Formula	Space group	Case	Theory	Result
Co2Te	Cmcm	-	rev-vdW-DF2	density of electronic states g(E) within roughly 0.2 eV on either side of the Fermi level 0.667 states/eV per atom; spin polarisation near the Fermi level 35.71 %; largest local magnetic moment (spin contribution) 1.239 μB; E_MAE (easy axis > 0) 0.613 meV per atom; magnetocrystalline anisotropy energy per unit volume (positive values favor an easy axis) 5.671 MJ/m³; orbital magnetic moment μ_L of the most magnetic species 0.047 μB
ZrTaNb	P3m1	-	MACE-MPA-0 (machine-learned potential)	K_0 123 GPa
ZnGaAlS4	I-4	+1.2% biaxial strain in the (001) plane	r2SCAN	lattice constant a 5.366 angstrom; c lattice constant 10.26 angstrom; density ρ 3.264 g/cm³; avg. NN distance r_NN 2.281 angstrom; smallest first-neighbour distance of zinc 2.351 angstrom; maximum distance from Zn to its first-shell neighbors 2.351 angstrom
YLu2Au3	P4/mmm	-	optB88-vdW	E_f -0.91 eV/atom
Cs2Zn2SbP	P-6m2	P-6m2 order with 50% unlike pairs	r2SCAN	E_f -0.49 eV/atom
ZrPt7	Fm-3m	-1.5% uniaxial strain along [111]	EAM (force field)	E(ε) − E(0) 1.305 meV per atom; longitudinal stress in uniaxial tension (+) or compression (−) -1.802 GPa
NaAg2AlF6	Fm-3m	at 4.5 GPa	HSE06	volume 12.0 A^3/atom
ordered In0.4Ga0.6N	R3m	+1% uniaxial strain along [11-20]	r2SCAN	c lattice constant 41.00 angstrom; density ρ 6.431 g/cm³; avg. NN distance r_NN 1.995 angstrom; smallest first-neighbour distance of indium 2.101 angstrom; maximum distance from In to its first-shell neighbors 2.176 angstrom; mean strain normal to the load axis -0.276 %